Computed values

We ran G0W0@ωB97X-D3(BJ)//ωB97X-D3(BJ) on gaseous IrMeF2 (name: difluoro(methyl)iridium) (remark: not checked against measurements) and found that its binding energy of occupied level 13 counted down from the HOMO, degenerate levels counted once is 15.2 eV, its binding energy of occupied level 14 counted down from the HOMO, degenerate levels counted once is 15.4 eV, its binding energy of occupied level 15 counted down from the HOMO, degenerate levels counted once is 15.9 eV, its binding energy of occupied level 16 counted down from the HOMO, degenerate levels counted once is 16.2 eV, its binding energy of occupied level 17 counted down from the HOMO, degenerate levels counted once is 16.8 eV and its binding energy of occupied level 18 counted down from the HOMO, degenerate levels counted once is 17.3 eV.
When a Ga atom (bonded to 4 O at 1.82 to 1.89 Å) (the 5th highest in coupling of 5 such) in a-In-Ga-O (cation ratio In:Ga = 1:5) (non-defective cell, melt-quench realization 6) is calculated with LAK on r²SCAN geometries (remark: such values missed their lab check; a learned potential made the glass), the ⁷¹Ga NMR quadrupolar coupling parameter C_Q is -17.6 MHz.
When the SiH₃(CH₃) + H₂O₂ reaction yielding SiH₂(OH)(CH₃) + H₂O in water (pure water as a continuum only, non-dissociated solutes at 1 mol/L) is calculated with PBE0-D3(BJ)/SMD//B3LYP-D4 (remark: checked against only a few measurements), the Gibbs free energy change for the reaction at 25 °C is -416.5 kJ/mol.
When titanium on the Ni sublattice at the Σ3 (111)[11̄0] symmetric tilt grain boundary in NiAl with the CsCl structure (number of solute atoms per unit GB area = 7.04 nm⁻²) is calculated with PBEsol + Landauer transport (remark: the same calculation in r2SCAN missed its lab check on pure metals' clean boundaries; the solute changed the boundary's structure; may not be converged), the excess specific resistance relative to the clean boundary is 2.47 fΩ m², the area-specific resistance is 3.15 fΩ m², the average electron reflection coefficient is 77.3 % and the area-normalised Landauer conductance, G/A is 0.2454 ×10¹⁵ S/m².
When an ordered alloy formed by replacing 1 out of every 8 N atoms with Cl in titanium(III) nitride (TiN) (Fm3̄m, cubic) (neutral Ti8N7Cl cell of symmetry Fm-3m) is calculated with RPBE, the mean a-axis lattice parameter in terms of the host cell is 4.388 Å.
We ran HSE06 on r²SCAN+rVV10 geometries on wurtzite Zn₀.₆₇Mg₀.₃₃O doped with 4.17% Ca on the cation sites (stress-free, single Zn₃₀Mg₁₆Ca₂O₄₈ special quasirandom structure, collective polarization reversal through the hexagonal-BN-like intermediate) and found that its theoretical band-gap energy (at the transition state) is 3.42 eV.
We ran HSE06 on Hf on Al's site next to interstitial H in wurtzite AlN (P63mc) (charge -1, spin 1/2, about C1 symmetry, nucleus: Hf with 1 H at 1.86 Å and 4 N at 2.03 to 2.15 Å, part of the defect and with the most spin) (remark: hardly checked against measurements for such a metal; the orbital term is left out, and may be large; the isotropic part lacks core polarization) and found that its A_iso(¹⁷⁷Hf) is 112 MHz and its ¹⁷⁷Hf anisotropic hyperfine parameter b (A∥ = a + 2b) is 23.8 MHz.
When Ga substituting for Ge (Ga_Ge) in Ge4 S1 Se3 (P1̄, triclinic) (ordered alloy, 2i site coordinated by 1 S and 2 Se, mean distance 2.53 Å) is calculated with DD-RSH-CAM (remark: a charge may not be stable; this method missed its lab check on levels), the E_ZPL (electron capture, initial charge 0) is 0.90 eV.
We ran HISS on the In–Lu complex (In_Hf–Lu_Hf) in m-hafnium(IV) oxide (μ_tot(q = -1) = 1 μB, μ_tot(q = -2) = 0 μB, q = -2 in a metastable atomic configuration) (remark: one charge is never the lowest (negative U); the pair isn't bound at some charges; such values missed their lab check) and found that its E(q = -1, Req of q = -2) − E(q = -1, Req of q = -1) is 1.33 eV, its Huang–Rhys factor in charge state -1, starting from the geometry of charge state -2 is 42, its effective vibrational energy ħΩ of the charge -1 state along the -1/-2 configuration coordinate is 27 meV, its E(q = -2, Req of q = -1) − E(q = -2, Req of q = -2) is 1.42 eV, its Huang–Rhys factor in charge state -2, starting from the geometry of charge state -1 is 43 and its effective vibrational energy ħΩ of the charge -2 state along the -1/-2 configuration coordinate is 29 meV.
We ran r²SCAN+rVV10 on initially clean Ge(100)-p(2×2) with buckled dimers after adsorption of 1.6 S atoms per nm² (surface unit cell of 1.28 nm²) (remark: a rebuilt layer, which a real surface needn't reach; this method missed its lab check on level shifts) and found that its vacuum level offset between the modified and unmodified surfaces (modified minus unmodified), referenced to the bulk-like region of the slab is 0.09 eV.
We ran HSE06 (partly with r²SCAN force constants) + T-matrix on Au on Mg's site in MgO (Fm-3m) (charge +1, 2 unpaired electrons) (remark: not checked against measurements; the defect's scattering is probably a little low; a charged defect's resonance can depend on the cell's size; leaves out scattering by the defect's spin or reorientation) and found that its lowest resonant phonon-scattering frequency, sharp or broad, from the scattering phase shifts is 3.8 THz.
We ran r²SCAN+rVV10 on r²SCAN geometries on an interstitial Ti solute atom in hydrogenated amorphous silicon carbonitride SiCN:H (39% H) (most stable site in each amorphous cell, cell-averaged) (remark: not checked against measurements; the glass is a bond-switching model; inside a band) and found that its (3+/2+) charge transition level above the VBM is -0.47 eV.
When Fe_2 cluster on monolayer WS₂ is calculated with r²SCAN+rVV10 (remark: this method missed its lab check; reactions weren't searched for, so a lower one may exist), the energy of the configuration with broken surface bonds relative to the lowest-energy intact one is -2.07 eV.
When the reaction F* + H* → HF(g) (recombinative desorption) at the two atoms of one dimer (Ge-F and Ge-H) on otherwise Cl-terminated Si(001)-(2×1) (2.36 nm² surface cell) is calculated with transition-state theory on HSE06-D3(BJ)//r²SCAN+rVV10 with a ωB97M-V cluster correction (remark: r2SCAN+rVV10 missed its lab check on barriers), the log10 of the barrier-crossing rate constant (k in s⁻¹) at 400 °C is -0.9, the log10 of the barrier-crossing rate constant (k in s⁻¹) at 600 °C is 2.3, the log10 of the barrier-crossing rate constant (k in s⁻¹) at 800 °C is 4.4 and the log10 of the barrier-crossing rate constant (k in s⁻¹) at 1000 °C is 5.8.
When the P–vacancy complex (P_Te–V_Te) in sphalerite-type cadmium(II) telluride (lowest-energy configuration for each charge state) is calculated with DD-r²SCAN (remark: not checked against measurements), the relaxation volume for q = +1, EF at the VBM is 9.1 Å³, the ΔV_rel (q = +1, EF = EC) is 22.5 Å³, the lower bound over defect orientations of the formation energy change per unit tensile biaxial strain in the (001) plane, charge +1, Fermi level at VBM is -21 meV/%, the largest (most positive) strain derivative of the formation energy among defect orientations, (001) biaxial tension, charge state +1, Fermi level at the valence band maximum is -13 meV/%, the minimum ∂E_form/∂ε over orientations, uniaxial tension along [110] with lateral relaxation, charge state +1, Fermi level at Ev is -14 meV/% and the formation energy change per unit tensile strain under [110] uniaxial stress, highest value over orientations, q = +1, EF at the valence band maximum is -6 meV/%.
When gaseous WF4 (name: tungsten tetrafluoride) is calculated with binary-encounter-Bethe (BEB) theory on G0W0 levels//ωB97X-D3(BJ) (remark: not checked against measurements), the peak value of the total electron ionisation cross-section Q_ion is 9.02 Å² and the electron energy at which the ionization cross section peaks is 107 eV.
When Zn on Sn's site next to a vacancy of O in rutile SnO2 (P42/mnm) (charge +1, spin 1/2, about Cs symmetry, nucleus: Sn with 6 O at 2.01 to 2.08 Å, 4.72 Å from the atom with the most spin) is calculated with DD-PBE0 on HSE06 geometries (remark: the isotropic part lacks core polarization), the isotropic ¹¹⁹Sn hyperfine coupling constant A_iso is 12.8 MHz and the A_dip(¹¹⁹Sn) (A∥ = A_iso + 2A_dip) is 0.31 MHz.
We ran HSE06 on an O vacancy near the interface of orthorhombic Hf₀.₅Zr₀.₅O₂(100) on amorphous Al₂O₃ (site 2.8 Å inside orthorhombic Hf₀.₅Zr₀.₅O₂, counted from interface 2, coordinated to 2 Hf and 2 Zr) (remark: one site in one model; shallow levels aren't counted) and found that its q_stable at EF = E_VBM of orthorhombic Hf₀.₅Zr₀.₅O₂ is 2 e and its most stable charge state for EF at the conduction band minimum of orthorhombic Hf₀.₅Zr₀.₅O₂ is -2 e.
When the reaction B-N + CH3OH → B-OCH3 + H-N of one molecule with one B-N bond in amorphous Si₂₈B₂₄N₅₄C₈H₁₀ cell representing SiBCN with 8 at.% H (at one 1.45 Å bond picked for a low transition state, with the attacked B bonded to 3 N, and the leaving N to 1 H and 2 B at angles of 104° and 118° to the bond, at the transition state) is calculated with r²SCAN+rVV10 (remark: the glass is a bond-switching model; the attacked bond doesn't fully break), the Bader charge on the attacked B atom is 2.30 e, the QTAIM charge of the leaving N atom is -1.95 e, the Bader charge of the molecule-derived O is -1.29 e and the q_Bader(transferred H) is 0.59 e.
We ran r²SCAN+rVV10 on polar orthorhombic (Pca21) ZrO2 with Y on 6.25% of the cation sites and V on 6.25% of the cation sites (stress-free, one quasi-random Zr28Y2V2O64 cell, uniform polarization reversal with the polar and spacer layers swapping roles) (remark: not checked against measurements; the path passes a structure below both polar states) and found that its polarization switching barrier is 10.9 meV per formula unit.
We ran LAK on r²SCAN geometries on a Zn atom (bonded to 4 O at 1.94 to 2.13 Å) in a-Ga-Zn-O (cation ratio Ga:Zn = 1:2) (non-defective cell, melt-quench realization 7) (remark: such values missed their lab check; a learned potential made the glass) and found that its ⁶⁷Zn quadrupolar coupling constant C_Q is 33.0 MHz.
We ran LAK on r²SCAN geometries on an In atom (bonded to 6 O at 2.10 to 2.58 Å) in a-InGaZnO (In:Ga:Zn = 2:1:2) (non-defective cell, melt-quench realization 6) (remark: such values missed their lab check, which had only other elements; a learned potential made the glass) and found that its quadrupole coupling constant C_Q of ¹¹⁵In is 157 MHz.
We ran r²SCAN+rVV10//rev-vdW-DF2 on the reaction TiCpCl3* → Ti(cyclo[CCHCHCHCH])Cl3* + H* on Al-terminated γ-TiAl(110) precovered with 6.6 H per nm² (1.37 nm² surface supercell) (remark: the same calculation in rev-vdW-DF2 missed its lab check on clean surfaces' barriers; the layer has a lower arrangement that the search missed; the energy of spin polarization is rev-vdW-DF2's; counts from the reactant's rearranged layer; the top may be too high, as its layer is in a higher form than the reactant's; the slab's lower magnetic state isn't used; it binds differently on the clean surface) and found that its ΔETS relative to the clean surface (gas-phase reference for both) is -0.65 eV.
We ran r2SCAN on the Al–Cl complex (Al_Si–Cl_C) in 4H-carborundum (P6₃mc, hexagonal) (4H polytype, charge 0, on the Si site with 4 C at 1.89 to 1.90 Å and the C site with 4 Si at 1.88 to 1.90 Å, atom: Cl with 3 Si at 2.23 to 2.60 Å and 1 Al at 2.28 Å, part of the defect) and found that its Cl Bader charge q (ground state) is -0.94 e.